Calculated properties

| compound | symmetry | case | method | remark | result |
|---|---|---|---|---|---|
| cubic boron monoarsenide | F4̄3m | in shear on (110) along [1-10], other stresses relaxed | DFT-r2SCAN | on a k-mesh that may miss the band edges | calculated band gap at 17.5% shear strain 0.00 eV; calculated band gap at 21% shear strain 0.00 eV; calculated band gap at 24.5% shear strain 0.00 eV; calculated band gap at 28% shear strain 0.00 eV; calculated band gap at 31.5% shear strain 0.00 eV; calculated band gap at 35% shear strain 0.00 eV |
| cubic carbon | Fd3̄m | decohesion between adjacent (311) planes, cut between atomic planes 0.80 Å apart | DFT-r2SCAN | on a k-mesh that may miss the band edges | calculated E_g with the two halves rigidly pulled apart by 1.05 Å 0.00 eV; calculated E_g with the two halves rigidly pulled apart by 1.4 Å 0.00 eV; calculated E_g with the two halves rigidly pulled apart by 1.9 Å 0.00 eV; calculated E_g with the two halves rigidly pulled apart by 2.6 Å 0.00 eV; calculated E_g with the two halves rigidly pulled apart by 3.6 Å 0.00 eV |
| SiO2 | P41212 | cleavage on the (001) plane, α-cristobalite structure, cut between atomic planes 0.79 Å apart, with O outermost on both sides | DFT-r2SCAN | on a k-mesh that may miss the band edges | calculated band gap of the widely separated, unrelaxed cleaved halves 1.71 eV |
| trigonal Al₃Pt₂ | P3̄m1 | freestanding [0001]-oriented nanowire, 0.62 nm in diameter,, 10 atoms per repeat, as Al6Pt4 | DFT-r2SCAN | - | calculated electronic band gap 0.19 eV |
| cubic gallium(III) antimonide | F4̄3m | in uniaxial strain normal to (111), lateral lattice held | HSE06 on r2SCAN geometries | on a coarse k-mesh that may miss the band edges | band gap at the r2SCAN maximum stress 0.00 eV |
| cubic carborundum | F4̄3m | in uniaxial strain normal to (100), lateral lattice held | DFT-r2SCAN | on a k-mesh that may miss the band edges | calculated energy gap E_g at tensile strain ε = 0% 1.72 eV; calculated energy gap E_g at tensile strain ε = 1.2% 1.66 eV; calculated energy gap E_g at tensile strain ε = 3% 1.58 eV; calculated energy gap E_g at tensile strain ε = 6% 1.44 eV; calculated energy gap E_g at tensile strain ε = 9% 1.31 eV; calculated energy gap E_g at tensile strain ε = 12% 1.17 eV |
| gallium monoarsenide | F4̄3m | ordered alloy formed by replacing 1 out of every 8 As atoms with Sb, neutral Ga8As7Sb cell of symmetry F-43m, in tension along [111], other stresses relaxed | HSE06 on r2SCAN geometries | on a coarse k-mesh that may miss the band edges | energy gap E_g at the strain where the r2SCAN stress is largest (top of the filled states to bottom of the empty states, vanishing if the solute adds free electrons or holes) 0.00 eV |
| HfSi2 | Cmcm | free-standing 0.41 nm diameter [001] nanowire, 3 atoms per repeat, as HfSi2 | PBEsol on rescaled r2SCAN geometries | functionals differ widely on its moments | calculated electronic band gap 0.04 eV |
| cubic barium zirconium oxide | Pm3̄m | decohesion between adjacent (100) planes, cubic perovskite structure, cut between atomic planes 2.10 Å apart, with Zr and O outermost on one side and Ba and O on the other | DFT-r2SCAN | may depend on the slab's thickness; on a k-mesh that may miss the band edges | calculated band gap of the widely separated, unrelaxed cleaved halves 2.04 eV |
| BeTe | F-43m | cleavage on the (110) plane, cut between atomic planes 2.00 Å apart, with Be and Te outermost on both sides | DFT-r2SCAN | on a k-mesh that may miss the band edges | calculated E_g with the two halves rigidly pulled apart by 0.15 Å 2.36 eV; calculated E_g with the two halves rigidly pulled apart by 0.3 Å 2.34 eV; calculated E_g with the two halves rigidly pulled apart by 0.45 Å 2.31 eV; calculated E_g with the two halves rigidly pulled apart by 0.6 Å 2.28 eV; calculated E_g with the two halves rigidly pulled apart by 0.8 Å 2.24 eV; calculated E_g with the two halves rigidly pulled apart by 1.05 Å 2.22 eV |
| cubic indium monoarsenide | F4̄3m | under a constant hydrostatic pressure of 8 GPa, in tension along [100], other stresses relaxed, stress and strain counted from the hydrostatic state | HSE06 on r2SCAN geometries | past the first instability in r2SCAN; on a coarse k-mesh that may miss the band edges | band gap at the r2SCAN maximum stress 0.00 eV |
| AlN | P63mc | ordered alloy with C on 1 of 8 Al sites, wurtzite structure, neutral Al7CN8 cell of symmetry Cm, in tension along [0001], other stresses relaxed | HSE06 on r2SCAN geometries | the cell distorts with no load, and only one orientation of that was followed; on a coarse k-mesh that may miss the band edges | energy gap E_g at the strain where the r2SCAN stress is largest (top of the filled states to bottom of the empty states, vanishing if the solute adds free electrons or holes) 1.27 eV |
| AlP | F-43m | in shear on (111) along [-1-12], other stresses relaxed | HSE06 on r2SCAN geometries | past the first instability in r2SCAN; on a coarse k-mesh that may miss the band edges | band gap at the r2SCAN maximum stress 0.14 eV |
| LiF | Fm-3m | in tension along [110], other stresses relaxed | DFT-r2SCAN | on a k-mesh that may miss the band edges; past the first instability in r2SCAN | calculated energy gap E_g at tensile strain ε = 30% 7.92 eV; calculated energy gap E_g at tensile strain ε = 32.5% 7.78 eV; calculated energy gap E_g at tensile strain ε = 35% 7.64 eV |
| AlAs | F-43m | under a constant hydrostatic pressure of 8 GPa, in tension along [111], other stresses relaxed, stress and strain counted from the hydrostatic state | DFT-r2SCAN | on a coarse k-mesh that may miss the band edges | band gap at the r2SCAN maximum stress 0.00 eV |
| rhombohedral aluminium oxide | R3̄c | cleavage along a (011̄2) plane doped with Sc at Al sites, corundum-type structure, 2.05 Sc per nm² or 1 per 2 primitive cells of the plane, neutral cell, cut between atomic planes 1.35 Å apart, with O outermost on both sides | DFT-r2SCAN | on a k-mesh that may miss the band edges | calculated E_g with the two halves rigidly pulled apart by 0.25 Å 5.98 eV; calculated E_g with the two halves rigidly pulled apart by 0.4 Å 5.74 eV; calculated E_g with the two halves rigidly pulled apart by 0.45 Å 5.66 eV; calculated E_g with the two halves rigidly pulled apart by 0.65 Å 5.37 eV; calculated E_g with the two halves rigidly pulled apart by 0.9 Å 4.72 eV; calculated E_g with the two halves rigidly pulled apart by 1.4 Å 3.77 eV |
| cubic beryllium selenide | F4̄3m | decohesion between adjacent (100) planes, cut between atomic planes 1.29 Å apart, with Se outermost on one side and Be on the other | DFT-r2SCAN | on a k-mesh that may miss the band edges | calculated E_g with the two halves rigidly pulled apart by 1.05 Å 0.00 eV; calculated E_g with the two halves rigidly pulled apart by 1.4 Å 0.00 eV; calculated E_g with the two halves rigidly pulled apart by 1.9 Å 0.00 eV; calculated E_g with the two halves rigidly pulled apart by 2.6 Å 0.00 eV; calculated E_g with the two halves rigidly pulled apart by 3.6 Å 0.00 eV |